* In2CoCuSe5 (space group P1, #1): r2SCAN+rVV10 density 5.95 g/cm³, energy above competing phases 54 meV/atom, cohesive energy 3.58 eV/atom, states at Fermi level 0.22 per eV per atom
* Cu5Si2S (space group I4/mmm, #139): DFT-r2SCAN density 6.16 g/cm³, energy above competing phases 315 meV/atom, cohesive energy 3.86 eV/atom, states at Fermi level 0.38 per eV per atom
* Mg3O2 (space group P-3m1, #164): DFT-r2SCAN density 2.97 g/cm³, energy above competing phases 24 meV/atom, cohesive energy 4.52 eV/atom, states at Fermi level 0.07 per eV per atom
* Sc4Fe7Si (space group P-3m1): DFT-r2SCAN density 5.67 g/cm³, energy above competing phases 14 meV/atom, cohesive energy 4.74 eV/atom, states at Fermi level 0.51 per eV per atom
* CoMn2Si3 (space group P2_1, #4): DFT-r2SCAN density 6.15 g/cm³, energy above competing phases 26 meV/atom, cohesive energy 4.57 eV/atom, states at Fermi level 0.27 per eV per atom
* Au4Nb (space group I4/mmm, #139): DFT-r2SCAN density 16.70 g/cm³, cohesive energy 4.12 eV/atom, states at Fermi level 0.472 per eV per atom
* AuYF6 (space group P4/mmm, #123): DFT-r2SCAN density 4.78 g/cm³, energy above competing phases 102 meV/atom, cohesive energy 4.33 eV/atom
* Na2OsF7 (space group P-1): DFT-r2SCAN density 3.97 g/cm³, energy above competing phases 44 meV/atom, cohesive energy 4.07 eV/atom
* ordered Sc0.25Al0.75N (space group Pm-3m, #221): DFT-r2SCAN density 4.11 g/cm³, energy above competing phases 307 meV/atom, cohesive energy 5.71 eV/atom
* Mo3LaN5 (space group P4/mmm, #123): DFT-r2SCAN density 7.51 g/cm³, energy above competing phases 106 meV/atom, cohesive energy 5.76 eV/atom, states at Fermi level 0.30 per eV per atom
* Ga2O(CN2)2 (space group P42/mnm): r2SCAN+rVV10 density 3.12 g/cm³, energy above competing phases 368 meV/atom, cohesive energy 5.09 eV/atom
* HfCrO5 (space group C2, #5): r2SCAN+rVV10 density 5.78 g/cm³, energy above competing phases 41 meV/atom, cohesive energy 6.11 eV/atom
* ordered NiSe0.5S0.5 (space group P-6m2, #187): r2SCAN+rVV10 density 6.36 g/cm³, energy above competing phases 14 meV/atom, cohesive energy 4.32 eV/atom
* SnCuRu2 (space group Pbcm, #57): DFT-r2SCAN density 10.74 g/cm³, energy above competing phases 189 meV/atom, cohesive energy 4.81 eV/atom, states at Fermi level 0.90 per eV per atom
* Ti2CoTe5 (space group P-3m1, #164): r2SCAN+rVV10 density 6.43 g/cm³, energy above competing phases 19 meV/atom, cohesive energy 4.06 eV/atom, states at Fermi level 0.47 per eV per atom
* Nb5N4 (space group P321, #150): DFT-r2SCAN density 8.18 g/cm³, energy above competing phases 44 meV/atom, cohesive energy 6.90 eV/atom, states at Fermi level 0.27 per eV per atom
* Ta3N2 (space group Pmn2_1, #31): DFT-r2SCAN density 15.45 g/cm³, energy above competing phases 63 meV/atom, cohesive energy 7.79 eV/atom, states at Fermi level 0.25 per eV per atom
* Fe8NH (space group P4/mmm): DFT-r2SCAN density 7.44 g/cm³, energy above competing phases 53 meV/atom, cohesive energy 4.47 eV/atom, states at Fermi level 0.34 per eV per atom
* Ru4Mn5Nb (space group Cmmm, #65): DFT-r2SCAN density 9.21 g/cm³, energy above competing phases 121 meV/atom, cohesive energy 4.86 eV/atom, states at Fermi level 0.82 per eV per atom
* MoNiCaO6 (space group P-1, #2): r2SCAN+U density 4.50 g/cm³, states at Fermi level 0.067 per eV per atom
* NbGaO3 (space group Cm, #8): DFT-r2SCAN density 5.29 g/cm³, energy above competing phases 30 meV/atom, cohesive energy 5.91 eV/atom
* WRu2O6 (space group P2_1/c, #14): DFT-r2SCAN density 8.28 g/cm³, energy above competing phases 25 meV/atom, cohesive energy 5.78 eV/atom, states at Fermi level 0.23 per eV per atom
* VMn (space group Pm-3m), no spin: DFT-r2SCAN density 7.57 g/cm³, cohesive energy 4.10 eV/atom, states at Fermi level 0.24 per eV per atom
* In3Fe5O12 (space group P6_3/mmc, #194): r2SCAN+U density 5.87 g/cm³, energy above competing phases 37 meV/atom